Computed values

Formula & System & Functional & Remark & Result \\
\hline
amorphous InGaZnO4 (cooled at 3 K/ps) & O atom (bonded to 2 In, 1 Ga and 1 Zn; to 2 In and 1 Ga without the defect; 2.90 Å from the defect) at an O vacancy (charge 0; the missing O was bonded to 2 In and 2 Zn; nearest metals In at 1.9 Å, In at 1.9 Å, Zn at 2.2 Å, Zn at 2.3 Å and Ga at 3.4 Å) & r2SCAN & such values missed their lab check; a learned potential made the glass; the sign means little, as η is near 1 & electric quadrupole coupling constant C_Q of the O-17 nucleus -2.71 MHz; η$_{Q}$ 0.96 \\
amorphous-phase In$_{2}$O$_{3}$ & O atom (bonded to 4 In; 3.05 Å from the defect) at interstitial H (charge -1; as H on metal; nearest metals In at 1.7 Å, In at 3.1 Å, In at 3.1 Å, In at 3.2 Å and In at 3.5 Å) & LAK on r²SCAN geometries & such values missed their lab check; a learned potential made the glass; usually not the lowest form at this charge; includes a lasting rearrangement of the glass & electric quadrupole coupling constant C_Q of the O-17 nucleus 2.31 MHz \\
amorphous oxide of In and Zn in the atomic ratio 1:5 & O atom (of a hydroxyl; neighbours Zn at 2.04 Å (which has 4 O), Zn at 2.06 Å (4 O), In at 2.47 Å (6 O); H at 0.989 Å; 0.99 Å from the defect) at interstitial H (charge +1; as a hydroxyl; nearest metals Zn at 2.4 Å, Zn at 2.4 Å, Zn at 2.5 Å, In at 2.7 Å and Zn at 2.7 Å) & HSE06 on r²SCAN geometries & such values missed their lab check; a learned potential made the glass & electric quadrupole coupling constant C_Q of the O-17 nucleus -4.11 MHz; η$_{Q}$ 0.49 \\
amorphous oxide of Ga and Zn in the atomic ratio 5:1 & O atom (bonded to 3 Ga; to 2 Ga and 1 Zn without the defect; 3.24 Å from the defect) at an O vacancy (charge +2; the missing O was bonded to 3 Ga; nearest metals Ga at 2.1 Å, Ga at 2.6 Å, Ga at 2.7 Å, Ga at 2.9 Å and Ga at 3.8 Å) & r2SCAN & such values missed their lab check; a learned potential made the glass; includes a lasting rearrangement of the glass & electric quadrupole coupling constant C_Q of the O-17 nucleus 6.08 MHz; η$_{Q}$ 0.04 \\
amorphous In-Ga-Zn oxide (In:Ga:Zn = 2:1:3) & O atom (bonded to 1 In and 3 Zn; 3.72 Å from the defect) at interstitial H (charge +1; as a hydroxyl; nearest metals Zn at 2.4 Å, In at 2.5 Å, Zn at 2.7 Å, In at 2.7 Å and Ga at 3.0 Å) & HSE06 on r²SCAN geometries & such values missed their lab check; a learned potential made the glass; includes a lasting rearrangement of the glass & electric quadrupole coupling constant C_Q of the O-17 nucleus 3.34 MHz \\
amorphous oxide of In and Ga in the atomic ratio 2:1 & O atom (bonded to 2 In and 1 Ga at 1.86 to 2.09 Å), defect-free, quenched sample 7 & r²SCAN with semicore states & such values missed their lab check; a learned potential made the glass & electric quadrupole coupling constant C_Q of the O-17 nucleus 5.21 MHz \\
amorphous oxide of In and Zn in the atomic ratio 2:1 & O atom (bonded to 2 In and 1 Zn at 1.93 to 2.14 Å), defect-free, quenched sample 4 & r²SCAN with semicore states & such values missed their lab check; a learned potential made the glass & electric quadrupole coupling constant C_Q of the O-17 nucleus 5.73 MHz \\
amorphous Ga-Zn oxide (Ga:Zn = 1:2) & O atom (bonded to 2 Ga and 1 Zn; 2.73 Å from the defect) at interstitial H (charge -1; as H on metal; nearest metals Zn at 1.6 Å, Zn at 2.0 Å, Zn at 2.4 Å, Ga at 2.5 Å and Ga at 2.9 Å) & LAK on r²SCAN geometries & such values missed their lab check; a learned potential made the glass; usually not the lowest form at this charge; includes a lasting rearrangement of the glass & electric quadrupole coupling constant C_Q of the O-17 nucleus 4.29 MHz \\
amorphous In-Ga oxide (In:Ga = 1:1) & O atom (bonded to 3 In; 3.34 Å from the defect) at interstitial H (charge -1; as H on metal; nearest metals Ga at 1.5 Å, In at 2.3 Å, Ga at 3.2 Å, In at 3.3 Å and Ga at 3.3 Å) & r2SCAN & such values missed their lab check; a learned potential made the glass; usually not the lowest form at this charge & electric quadrupole coupling constant C_Q of the O-17 nucleus 5.92 MHz; η$_{Q}$ 0.44 \\
amorphous oxide of In and Ga in the atomic ratio 1:2 & O atom (bonded to 1 In and 2 Ga; 2.72 Å from the defect) at an O vacancy (charge +2; the missing O was bonded to 3 In and 1 Ga; nearest metals Ga at 2.3 Å, In at 2.3 Å, In at 2.4 Å, In at 2.7 Å and Ga at 2.9 Å) & LAK on r²SCAN geometries & such values missed their lab check; a learned potential made the glass & electric quadrupole coupling constant C_Q of the O-17 nucleus 4.60 MHz \\
amorphous oxide of In and Zn in the atomic ratio 1:3 & O atom (bonded to 1 In and 3 Zn; 2.85 Å from the defect) at an O vacancy holding one H (charge +1; as H on metal; the missing O was bonded to 2 In and 2 Zn; nearest metals Zn at 1.9 Å, Zn at 2.2 Å, In at 2.4 Å, In at 2.4 Å and Zn at 3.1 Å) & r2SCAN & such values missed their lab check; a learned potential made the glass & electric quadrupole coupling constant C_Q of the O-17 nucleus -3.21 MHz; η$_{Q}$ 0.55 \\
amorphous In-Ga-Zn-O (In:Ga:Zn = 1:1:2) & O atom (bonded to 1 In and 2 Zn; 2.71 Å from the defect) at an O vacancy (charge +2; the missing O was bonded to 1 Ga and 3 Zn; nearest metals Zn at 1.7 Å, Zn at 2.4 Å, Ga at 2.4 Å, Zn at 3.0 Å and Ga at 3.3 Å) & r2SCAN & such values missed their lab check; a learned potential made the glass; includes a lasting rearrangement of the glass & electric quadrupole coupling constant C_Q of the O-17 nucleus 3.76 MHz; η$_{Q}$ 0.55 \\